## trigonal Co5Rh3Ru2 (P3m1), Fe_Co defect (site 5 of 5), 20% Fe doping
PBEsol+DMFT results
largest long-lived d-shell local moment in the paramagnetic state: 1.693 Bohr magnetons
largest instantaneous d-shell magnetic moment: 2.421 Bohr magnetons

## L12 MnPt3(311) slab (Pm-3m), 3.5 Å thin film
PBEsol+DMFT results
largest long-lived d-shell local moment in the paramagnetic state: 4.197 Bohr magnetons
largest instantaneous d-shell magnetic moment: 4.267 Bohr magnetons

## rhombohedral CCr2N3Ti2 (R-3m), C_N⁰ defect (next to 6 Ti), periodic cell with 32 atoms
PBEsol+DMFT results
largest long-lived d-shell local moment in the paramagnetic state: 2.247 Bohr magnetons
largest instantaneous d-shell magnetic moment: 2.739 Bohr magnetons

## RhAl2 (Fm-3m)
PBEsol+DMFT results
largest long-lived d-shell local moment in the paramagnetic state: 0.047 Bohr magnetons
largest instantaneous d-shell magnetic moment: 1.062 Bohr magnetons
m*/m_band: 1.026

## monoclinic HfIrNi (P21/m)
PBEsol+DMFT results
largest long-lived d-shell local moment in the paramagnetic state: 0.108 Bohr magnetons
largest instantaneous d-shell magnetic moment: 1.038 Bohr magnetons
m*/m_band: 1.259

## monoclinic Se7Ta2TeW2 (Pm), Nb_Ta defect (next to 5 Se and 1 Te), substitution level 1/4
PBEsol+DMFT results
largest long-lived d-shell local moment in the paramagnetic state: 0.194 Bohr magnetons
largest instantaneous d-shell magnetic moment: 1.709 Bohr magnetons

## tetragonal AgAsFeO4 (I-4)
PBEsol+DMFT results
largest long-lived d-shell local moment in the paramagnetic state: 3.834 Bohr magnetons
largest instantaneous d-shell magnetic moment: 3.862 Bohr magnetons

## trigonal Ag2Mg6Rh (P-3m1), Ag_Mg⁰ defect (next to 4 Ag, 7 Mg and 3 Rh), periodic cell with 36 atoms
PBEsol+DMFT results
largest long-lived d-shell local moment in the paramagnetic state: 0.041 Bohr magnetons
largest instantaneous d-shell magnetic moment: 0.910 Bohr magnetons